Simulation summary

Formula	System	Functional	Remark	Result
reaction MoH2Cp2* → MoH2(cyclo[CCHCHCHCH])(Cp)* + H* on Mo(110) precovered with 10.3 CO per nm²	surface cell area 1.75 nm²	harmonic transition-state theory on optB88-vdW//rev-vdW-DF2	the same calculation in rev-vdW-DF2 missed its lab check on clean surfaces' barriers; an adsorbate's ring lies on the surface, and has nearly left its metal; an adsorbed state may be short-lived; the barrier may be far too high, as the path may not begin at the reactant's lowest pose; may be too fast, as any rise to the separated fragments isn't counted	log10 of the forward rate constant in s⁻¹ (200 °C) 3.4; log10 of the forward rate constant in s⁻¹ (300 °C) 5.3; log10 of the forward rate constant in s⁻¹ (400 °C) 6.5
(chd)Ir* -> Ir* + chd* on iridium(211)	chd: 1,3-cyclohexadiene	harmonic transition-state theory on r2SCAN+rVV10//rev-vdW-DF2	the same calculation in rev-vdW-DF2 missed its lab check on barriers; the barrier may be too low, as DFT didn't follow the whole path; the barrier may be far too high, as the path may not begin at the reactant's lowest pose; the saddle is mainly another motion than the bond's breaking	log10 of the forward rate constant in s⁻¹ (200 °C) 1.7; log10 of the forward rate constant in s⁻¹ (300 °C) 3.6; log10 of the forward rate constant in s⁻¹ (400 °C) 5.0; log10 of the backward rate constant in s⁻¹ (300 °C, per site at unit coverages) 2.6
the reaction HI* + Cl* → HCl* + I* on Rh(111) precovered with 6.0 Cl per nm²	1.01 nm² cell	harmonic transition-state theory on RPBE//rev-vdW-DF2	the barrier may be too low, as DFT didn't follow the whole path; DFT didn't follow the whole path	log10 of the forward rate constant in s⁻¹ (200 °C, per site at unit coverages) 4.4; log10 of the forward rate constant in s⁻¹ (300 °C, per site at unit coverages) 5.8; log10 of the forward rate constant in s⁻¹ (400 °C, per site at unit coverages) 6.7; log10 of the backward rate constant in s⁻¹ (300 °C, per site at unit coverages) 0.6
the reaction RuCl4* + AlCl2* → AlCl3* + RuCl3* on Al/Ru-terminated RuAl(110)	-	harmonic transition-state theory on optB88-vdW//rev-vdW-DF2	the same calculation in rev-vdW-DF2 missed its lab check on barriers; close to its periodic image, so may depend on the cell's size; the saddle is only one stage's, and another may be higher; DFT didn't follow the whole path	log10 of the forward rate constant in s⁻¹ (200 °C, per site at unit coverages) 5.6; log10 of the forward rate constant in s⁻¹ (300 °C, per site at unit coverages) 7.0; log10 of the forward rate constant in s⁻¹ (400 °C, per site at unit coverages) 7.9; log10 of the backward rate constant in s⁻¹ (300 °C, per site at unit coverages) 9.2
reaction Al(hfac)I* → Al(hfac)* + I* on Al/Cu-terminated θ-CuAl2(101)	hfac: hexafluoroacetylacetonate	harmonic transition-state theory on optB88-vdW//rev-vdW-DF2	the same calculation in rev-vdW-DF2 missed its lab check on barriers	log10 of the forward rate constant in s⁻¹ (200 °C) 8.9; log10 of the forward rate constant in s⁻¹ (300 °C) 9.6; log10 of the forward rate constant in s⁻¹ (400 °C) 10.1; log10 of the backward rate constant in s⁻¹ (300 °C, per site at unit coverages) 11.3
reaction chd* → cyclo[CH2CHCHCHCHCH]* + H* on Ru(0001) precovered with 7.9 CO per nm²	1.02 nm² cell, chd: 1,3-cyclohexadiene	harmonic transition-state theory on RPBE//rev-vdW-DF2	may be too fast, as any rise to the separated fragments isn't counted; the reactant is unbound in this method, so this means little	log10 of the forward rate constant in s⁻¹ (200 °C) 12.9; log10 of the forward rate constant in s⁻¹ (300 °C) 13.0; log10 of the forward rate constant in s⁻¹ (400 °C) 13.0
reaction SiHCl3* → SiHCl2* + Cl* on Si-terminated C54-TiSi2(111) precovered with 3.9 (Cp) per nm²	surface cell area 1.82 nm²	harmonic transition-state theory on optB88-vdW//rev-vdW-DF2	the same calculation in rev-vdW-DF2 missed its lab check on clean surfaces' barriers; the layer has a lower arrangement that the search missed	log10 of the forward rate constant in s⁻¹ (200 °C) -9.1; log10 of the forward rate constant in s⁻¹ (300 °C) -5.4; log10 of the forward rate constant in s⁻¹ (400 °C) -2.9; log10 of the reaction probability per collision from the gas (300 °C, if the layer doesn't block it) -17.1
reaction ZrCp2Cl2* + H* → ZrCp2Cl* + HCl* on Al-terminated D023-ZrAl3(110)	-	harmonic transition-state theory on rev-vdW-DF2	this method missed its lab check on barriers; the path's real top is probably higher; only an estimate, as no saddle converged	log10 of the forward rate constant in s⁻¹ (200 °C, per site at unit coverages) -3.8; log10 of the forward rate constant in s⁻¹ (300 °C, per site at unit coverages) -0.8; log10 of the forward rate constant in s⁻¹ (400 °C, per site at unit coverages) 1.3; log10 of the backward rate constant in s⁻¹ (300 °C, per site at unit coverages) 9.2
the reaction AlI3* → AlI2* + I* on Al/Ni-terminated NiAl(110) precovered with 8.5 CO per nm²	0.94 nm² cell	harmonic transition-state theory on RPBE//rev-vdW-DF2	may be too fast, as any rise to the separated fragments isn't counted; the reactant is unbound in this method, so this means little	log10 of the forward rate constant in s⁻¹ (200 °C) -5.2; log10 of the forward rate constant in s⁻¹ (300 °C) -2.3; log10 of the forward rate constant in s⁻¹ (400 °C) -0.2
surface step AlH(CH3)2I* + Cu* → AlH(CH3)I* + Cu(CH3)* on the Al/Cu-terminated (001) surface of η2-CuAl, indexed with axes b < c < a	-	harmonic transition-state theory on RPBE//rev-vdW-DF2	-	log10 of the forward rate constant in s⁻¹ (200 °C, per site at unit coverages) 4.1; log10 of the forward rate constant in s⁻¹ (300 °C, per site at unit coverages) 5.4; log10 of the forward rate constant in s⁻¹ (400 °C, per site at unit coverages) 6.4; log10 of the backward rate constant in s⁻¹ (300 °C, per site at unit coverages) 2.6
Al(CH3)3* → Al(CH3)2* + CH3* on Al-terminated Ni2Al3(10-11)	-	harmonic transition-state theory on optB88-vdW//rev-vdW-DF2	the same calculation in rev-vdW-DF2 missed its lab check on barriers; the saddle has no imaginary mode on a rigid slab	log10 of the forward rate constant in s⁻¹ (200 °C) 12.8; log10 of the forward rate constant in s⁻¹ (300 °C) 12.8; log10 of the forward rate constant in s⁻¹ (400 °C) 12.8; log10 of the backward rate constant in s⁻¹ (300 °C, per site at unit coverages) 7.5; log10 of the reaction probability per collision from the gas (300 °C) 0.0
elementary step SiH3N(CH3)2* → SiH2N(CH3)2* + H* on the EtCp-precovered (3.4 per nm²) Si-terminated CoSi2(111) surface	surface cell area 1.49 nm²	harmonic transition-state theory on optB88-vdW//rev-vdW-DF2	the same calculation in rev-vdW-DF2 missed its lab check on clean surfaces' barriers; the layer has a lower arrangement that the search missed; the barrier may be too high, as the path starts above the reactants' lowest state; may be too fast, as any rise to the separated fragments isn't counted	log10 of the forward rate constant in s⁻¹ (200 °C) -9.0; log10 of the forward rate constant in s⁻¹ (300 °C) -5.7; log10 of the forward rate constant in s⁻¹ (400 °C) -3.4; log10 of the reaction probability per collision from the gas (300 °C, if the layer doesn't block it) -17.4